formula  symmetry  system  theory  mean outward shift of the defect site's first shell of neighbours [Å]  largest shift of a host atom [Å]
Zr<sub>4</sub>CN<sub>3</sub>  P4/mmm, no. 123  v<sub>N</sub><sup>×</sup> defect (site 2 of 2), under +2.4% of biaxial strain in the (001) plane, 32-atom cell  PBEsol  0.101  0.113